Calculated properties

[r²SCAN with HSE06's shift] amorphous Si74Mg21Ge5 oxide (remark: a learned potential made the glass): calculated Tauc gap = 6.07 eV, refractive index at 633 nm = 1.514
[r²SCAN with HSE06's shift] glassy SiAsSe (atomic ratio Si:As:Se = 29:25:46) (remark: a learned potential made the glass; this method failed a lab check: Tauc gap, between like materials): calculated Tauc gap = 1.95 eV
[r²SCAN with HSE06's shift] amorphous Ge50Si27B23 oxide (remark: a learned potential made the glass): calculated Tauc gap = 5.75 eV, refractive index at 633 nm = 1.556
[r²SCAN with HSE06's shift] glassy Zr–Ti–O (17 at.% Zr, 16.3 at.% Ti and 66.7 at.% O) (remark: a learned potential made the glass): calculated Tauc gap = 4.21 eV, refractive index at 633 nm = 2.292
[r²SCAN with HSE06's shift] amorphous Al64Mg36 oxide (remark: a learned potential made the glass): calculated Tauc gap = 5.00 eV, refractive index at 633 nm = 1.654
[r²SCAN with HSE06's shift] glassy Al–Hf–Zr–O (19.8 at.% Al, 11 at.% Hf, 5.9 at.% Zr and 63.4 at.% O) (remark: a learned potential made the glass): calculated Tauc gap = 5.44 eV, refractive index at 633 nm = 1.918
[r²SCAN with HSE06's shift] glassy Si–Al–O (27.6 at.% Si, 6.9 at.% Al and 65.5 at.% O) (remark: a learned potential made the glass): calculated Tauc gap = 7.05 eV, refractive index at 633 nm = 1.480
[r²SCAN with HSE06's shift] amorphous Hf74Mg19Al7 oxide (remark: a learned potential made the glass): calculated Tauc gap = 5.63 eV, refractive index at 633 nm = 2.023
[r²SCAN with HSE06's shift] amorphous As24Se40S36 (remark: a learned potential made the glass; this method failed a lab check: Tauc gap, between like materials): calculated Tauc gap = 1.83 eV
[r²SCAN with HSE06's shift] glassy Hf–Al–O (24.3 at.% Hf, 10.9 at.% Al and 64.9 at.% O) (remark: a learned potential made the glass): calculated Tauc gap = 5.65 eV, refractive index at 633 nm = 1.993
[r²SCAN with HSE06's shift] glassy Al–Hf–O–N (34.3 at.% Al, 9.1 at.% Hf, 30.6 at.% O and 26 at.% N) (remark: a learned potential made the glass): calculated Tauc gap = 4.19 eV, refractive index at 633 nm = 2.022
[r²SCAN with HSE06's shift] glassy Hf–Al–Ta–O (22.7 at.% Hf, 7.1 at.% Al, 4.1 at.% Ta and 66.2 at.% O) (remark: a learned potential made the glass): calculated Tauc gap = 5.10 eV, refractive index at 633 nm = 2.046